First-principles data

## hexagonal SiC (4H, P6₃mc) with 1.3×10²¹ Se atoms/cm³ occupying 2.78% of the Si positions, dopants: neutral and periodic, site: quasi-cubic, neighbors: 4 C, lattice: undoped r2SCAN, site symmetry: 3m, SOC: off
DFT-r2SCAN results
remark: not checked against measurements; another form is close in energy, and other methods may prefer it
Se p level centre in the conduction band, measured from the valence-band maximum: 3.23 eV
bottom of the Se p level in the conduction band (above the valence band edge): 2.83 eV
upper edge of the Se p band in the conduction band, relative to the VBM: 3.84 eV
occupation of the Se p level in the conduction band: 0.0 %
share on Se of the Se p level in the conduction band: 28 %